Calculated properties

crystal & space group & system & expt. & theory & remark & result \\
\hline
In2GaAl2P5 & R3m & (11-20) surface, 4.0 Å film & - & revPBE+D3(BJ) & doubtful: it includes the strain energy of another functional's geometry & specific surface energy 0.88 J/m^2 \\
PdTe2 & Pa-3 & - & PdTe2 (P-3m1): formation enthalpy = -75.75 kJ/mol, or -0.2617 eV/atom (298.15 K, solution calorimetry) & r2SCAN meta-GGA & doubtful: it includes the strain energy of another functional's geometry & heat of formation -0.30 eV per atom \\